Computed values

r2SCAN meta-GGA run on beta-Si3N4 (P63/m), Ti on Si's site next to a vacancy of N, charge -1, on the N site with 3 Si at 1.73 Å (remark: such values missed their lab check) finished: N 1s XPS binding energy shift from the pristine host (initial-state approximation, one atom 3.4 Å away from the defect center) = -0.54 eV
DD-PBE0 on r²SCAN geometries run on an extra Cd atom in amorphous SiO2, charge 0, mean over cells' lowest sites (remark: not checked against measurements; a learned potential made the glass) finished: solution energy relative to an isolated Cd atom = 0.16 eV
optB88-vdW//r²SCAN+rVV10 run on amorphous HfO2 with 6.7 OH per nm², reaction O-H* + HfCp2Cl2 → O-Hf(C5H5)2Cl* + HCl (HfCp2Cl2 = dichlorobis(cyclopentadienyl)hafnium) at a full inhibitor layer of butanethiol (bound by BuSH + OH* → C4H9S* + H2O; 3.3 per nm²), 1.19 nm² cell (remark: not checked against measurements; from a constrained structure, not a true saddle; one patch of a glass that a learned potential made; the products lie above the transition state; the top may be a constrained point on the way into the layer) finished: transition-state energy referenced to the reactants at infinite separation = 0.65 eV, E_TS(inhibited) − E_TS(uninhibited), each at its best site = 1.33 eV
r²SCAN+rVV10 run on O3 adsorbed on TiN(111), with a full layer of O in the places of the next N, and H on one O in three, coverage 1.08 per nm², intact (remark: not checked against measurements; an idealized termination; at best metastable, as a reacted form is lower in r2SCAN+rVV10; a bond of the surface opens) finished: ΔE_ads (negative means binding) = -3.77 eV
r²SCAN+rVV10 run on Si(001)-(2×1):H surface with SB steps of the rebonded type, bare only at the reaction site, reaction Ga(CH3)3(g) → Ga(CH3)2* + CH3* (dissociative adsorption) at the two atoms of the upper terrace's last dimer (bare Si and bare Si), slab model with a 4.73 nm² lateral cell (remark: a bare dimer is flat rather than buckled in some state) finished: product-state bond length of the newly formed Ga–Si bond = 2.40 Å, product-state bond length of the newly formed C–Si bond = 1.89 Å
r²SCAN+rVV10 run on Cu2O(100) with 5.6 bridging OH/nm² (model of native copper oxide), reaction C4H12NOSi* + H2 → C4H13NOSi + H* at a full inhibitor layer of bis(dimethylamino)dimethylsilane (bound by SiMe2(NMe2)2 + H* → SiC4H12N* + C2H7N; 1.4 per nm²), 1.43 nm² of surface per supercell finished: zero-point correction to the TS energy referenced to the separated reactants = 0.10 eV
HSE06 hybrid DFT run on Cl in place of O in the a-HfO2 stack between TiN(001) electrodes, with an added 5.2 O/nm², site in the amorphous HfO2 film with 4 Hf bonds, 9.6 Å from the electrode's outermost plane at interface 1, 8.6×10¹³ cm⁻² (remark: one site in one model) finished: equilibrium defect charge state at the electrode's Fermi level = 1 e, change in the electrode's Bader electron count caused by the defect = 0.36, d(Cl–Hf), shortest bond of the Cl atom = 2.47 Å, atoms-in-molecules (AIM) net charge on the chlorine atom = -0.70 e
HSE06 hybrid DFT run on diamond-cubic Ge, (V_Ge–C_Ge) defect complex, N↑ − N↓ equivalent to 0 μB at q = 0 and 1 μB at q = -1 (remark: the spin is unsure; may be a broken-symmetry spin state) finished: ΔQ (0/-1) = 3.04 amu^½ Å, max. atomic displacement, 0/-1 = 0.23 Å
PBEsol ΔSCF on r²SCAN+rVV10 geometries run on bare RuAl (110) substrate, Cl atom (bonded to Al, and to Ru of the surface) of intact adsorbed AlMe2Cl, adsorbate coverage of 1.00 per nm² (remark: not checked against measurements; at best metastable, as a reacted form is lower) finished: core-level Cl 2p3/2 binding-energy shift (relative to Cl bonded to Al in gaseous AlMe2Cl, after adding the adsorbate-free surface's work function) = -1.77 eV
B3LYP-D4/C-PCM run on fourth intermediate in the aqueous cleavage of the Si-N bond of Si(NH2)3-NHSiH3 (a cluster model of silicon nitride) by H3PO4 with H3O⁺, 3 further explicit waters, etchant at 1 mol/L, its parts already together, associative path; at this point: adduct finished: d(Si–N) for the bond to the leaving group = 1.822 Å
ωB97M-V//ωB97X-D3(BJ) run on gaseous CrOF2, name: difluorooxochromium finished: E(cation, optimized) − E(cation, neutral geometry) = -0.45 eV, ΔE for anion relaxation from the neutral equilibrium structure = -0.50 eV
PBE0-D3(BJ)//ωB97X-D3(BJ) run on the gas-phase dissociative ionization e⁻ + InMe(dmp) → InMe⁺ + dmp + 2 e⁻, dmp: 3-dimethylaminopropyl (remark: not checked against measurements) finished: reaction threshold energy from thermochemistry at 0 K = 8.78 eV
r2SCAN meta-GGA run on amorphous InGaZnO4 cooled from the melt at 270 K/ps, In atom (with a share of the trapped electrons; neighbours O at 2.19, 2.21, 2.22, 2.34 and 2.52 Å; nearest metal In at 2.66 Å; 4.64 Å from the defect) at an O vacancy holding one H (charge -1; as H on metal; the missing O was bonded to 1 In, 1 Ga and 1 Zn; nearest metals Zn at 1.5 Å, Ga at 2.0 Å, In at 2.8 Å, In at 3.2 Å and Ga at 3.3 Å) (remark: a learned potential made the glass; it may ionize in a larger cell; metals trap two of the electrons, and in HSE06 such forms are almost never as stable as charge +1) finished: change in s-orbital occupation in the atomic sphere relative to the same atom in the defect-free structure = 0.16
ωB97M-V//ωB97X-D3(BJ) run on TeOCl2⁺ → O⁺ + TeCl2 in the gas phase (remark: not checked against measurements) finished: energy of dissociation at 0 K = 7.12 eV
r²SCAN on r²SCAN+rVV10 geometries run on Ru(0001)-(2×2) with 0.25 ML of O in hcp sites, C atom (in C2H6Al; bonded to 3 H and Al) of reacted AlMe3 (split into C2H6Al (on O and Ru) and CH3 (on Ru)), adsorbate coverage of 0.99 per nm² (remark: other products may be lower) finished: ground-state q_Bader(C) = -0.74 e, net Bader charge of the core-ionized carbon atom, core-hole charge included = -1.35 e, change in adsorbate Bader electron population from the ground state to the core-hole state (overestimates electron transfer) = 0.45
PBE0-D3(BJ)/SMD//B3LYP-D4 run on aqueous cleavage of the Si-B bond of SiH2(OH)-BH3⁻ (a cluster model of boron-doped silicon) by HF, explicit solvation by 3 extra waters, 1 molar etchant, direct channel, not via an adduct (remark: this method missed its lab check) finished: reactant-complex free energy at 25 °C, referenced to the free reactants = 15.0 kJ mol⁻¹, free energy of TS1 (H transfer) relative to isolated reactants at 25 °C = 73.2 kJ mol⁻¹, G(intermediate) − G(separated reactants) with the bond still intact at 25 °C = 23.6 kJ mol⁻¹, ΔG_PC relative to isolated reactants (T = 25 °C) = -76.4 kJ mol⁻¹
PBE0-D3(BJ)//ωB97X-D3(BJ) run on reactant complex of the gas-phase ligand exchange MoO2Br2 + SiH3N(CH3)2 → MoO2(N(CH3)2)Br + SiH3Br, multiplicity = 1 (remark: not checked against measurements) finished: H − H(separated reactants) at 298 K = -53.2 kJ mol⁻¹
RPBE ΔSCF on r²SCAN+rVV10 geometries run on pristine iridium (111) substrate, Cl atom (bonded to Zr) of intact adsorbed ZrCl4, adsorbate coverage of 0.98 per nm² (remark: not checked against measurements) finished: chemical shift of the chlorine 2p3/2 binding energy relative to chlorine bonded to zirconium in ZrCl4 vapour, corrected by adding the work function of the adsorbate-free surface = -2.47 eV
ωB97X-D3(BJ) run on gas-phase adduct of AlF3 with N2H4 preceding protonolysis to Al(NH2NH)F2 and HF, multiplicity = 1 finished: distance between the H and F atoms that become bonded in the reaction = 2.20 Å, Mayer bond order for the hydrogen–fluorine bond established in the course of the reaction = 0.03
r²SCAN + Boltzmann transport run on Si-terminated C54 TiSi2(010) under a thin melt-quenched Al2O3 layer, layer of 49 atoms per nm², mean of 2 samples, cut with its top layer 0.72 Å above the next (Ti) layer, 163 Å² surface cell, with a the shortest axis and c the longest (remark: this method missed its lab check on pure metals; a learned potential made the layer; the bare face reconstructs in this cell) finished: degree of diffuse electron scattering, 1 - p (0 when purely specular) = 0.823, dρ/d(1/t) per surface in the thick-film limit, averaged over transport directions = 15.94 μΩ cm nm, dρ/d(1/t) per surface in the thick-film limit, J ∥ [100] = 15.63 μΩ cm nm, dρ/d(1/t) per surface in the thick-film limit, J ∥ [001] = 16.24 μΩ cm nm
CCSD(T)//PBE0-D3(BJ) run on the gas-phase reaction cyclo[C(CH(CH3)2)CH2CH2CH(CH3)CH2CH] → cyclo[C(C(CH2)(CH3))CH2CH2CH(CH3)CH2CH] + H2 (remark: not checked against measurements) finished: reaction enthalpy at 298 K = 107.8 kJ mol⁻¹
ωB97M-V/SMD//B3LYP-D4 run on the aqueous oxidation of the Si-C bond of Si(OSiH3)3-CH3 (a cluster model of a low-k organosilicate) by H2O2 with F⁻, 3 further explicit waters, etchant at 1 mol/L, its parts already together, multistep oxidation (remark: this method missed its lab check; the change with temperature is unreliable) finished: ΔG‡ at 80 °C (maximum rise in G from the reactants or any prior minimum) = 169.3 kJ mol⁻¹, decadic logarithm of the Eyring–Polanyi rate per bond in s⁻¹ at 80 °C with the pre-formed etchant complex at 1 mol dm⁻³ = -12.2
HSE06 (relaxed in HSE06) + transition-state theory with r²SCAN prefactors run on an O vacancy in amorphous In-Zn oxide (In:Zn = 2:1), 168-atom sample no. 4 (remark: a learned potential made the glass; not checked against measurements) finished: log D (base 10, D in cm²/s) for the +2 charge state at 100 °C = -16.6, log D (base 10, D in cm²/s) for the +2 charge state at 200 °C = -13.3, log D (base 10, D in cm²/s) for the +2 charge state at 300 °C = -11.1, log D (base 10, D in cm²/s) for the +2 charge state at 400 °C = -9.6
B2GP-PLYP-D3(BJ)//ωB97X-D3(BJ) run on the gas-phase ion-pair formation e⁻ + MoCp(CO)(NO) → MoCp(CO)⁺ + NO⁻ + e⁻ (remark: not checked against measurements) finished: reaction threshold energy from thermochemistry at 0 K = 10.32 eV
RPBE + Boltzmann transport run on SrPd5 (P6/mmm, #191) (remark: the same calculation in r2SCAN missed its lab check) finished: ρ_ph along the a axis at 673 K = 55.4 micro-ohm cm, ρ_ph along the c axis at 673 K = 44.0 micro-ohm cm, average electrical resistivity over crystal directions at 673 K, phonon scattering only = 51.0 micro-ohm cm
HSE06-D3(BJ)//r²SCAN+rVV10 run on (0001) surface of LaF3, reaction La* + 3 F* + C2H6(g) → La vacancy + LaF2(C2H5)(g) + HF(g) at a top La atom (originally bonded to 9 F), periodic surface cell, 1.33 nm² in area (remark: r2SCAN+rVV10 missed its lab check on which materials etch) finished: ΔE_overall per atom removed = 8.55 eV
r2SCAN meta-GGA run on amorphous InGaO_x (In/Ga = 3/1), O atom (bonded to 2 In and 1 Ga at 1.80 to 2.34 Å), sample 3, generated by quenching, no defect introduced (remark: such values missed their lab check; a learned potential made the glass) finished: ¹⁷O NMR quadrupolar coupling parameter C_Q = 5.94 MHz, EFG tensor asymmetry = 0.80
DFT-LDA run on layered hexagonal Ga0.75Sc0.25N doped with 33.3 cat% Al, held flat, fully relaxed, single Ga20Al16Sc12N48 SQS (remark: not checked against measurements) finished: energy difference from the wurtzite phase, E − E_wurtzite = 179.5 meV per formula unit
LAK run on NaPd3H2 (Cmmm, #65), r2SCAN-relaxed structure, c < a < b finished: areal ballistic conductance for transport normal to the (111) plane = 0.557 ×10¹⁵ S/m²
HSE06 hybrid DFT run on V_O + N near the interface of a-Al2O3 on a-InGa3Zn2O8, at a depth of 0.4 Å in amorphous Al2O3 from interface 2 (remark: one site in one model) finished: net spin moment, q = +2 = 1 μ_B, N–O bond length, the shortest bond of the N atom, in charge state +2 = 1.329 Å, intrinsic atomic orbital charge, N atom, q = +2 = -0.39 e, Hirshfeld spin population of the most spin-polarized atom, N, charge state +2 = 0.50 μ_B
RPBE//rev-vdW-DF2 run on WAl5 (P6322, #182), (10-11) face, outer planes as cut: Al/Al/Al/Al at depths of 0.0/0.3/0.6/0.9 Å, number 1 by rising energy of 2 such terminations, which differ deeper down (remark: not checked against measurements) finished: surface energy γ (at mid-range chemical potentials) = 1.4 J/m^2
PBE0-D3(BJ) run on the gas-phase reaction Al(N(CH3)2)(CH3)2 → Al(CH3)2 + N(CH3)2 (remark: not checked against measurements) finished: reaction enthalpy at 298 K = 376.2 kJ mol⁻¹, reaction entropy ΔS at T = 298 K and p = 1 bar = 187 J/(mol K)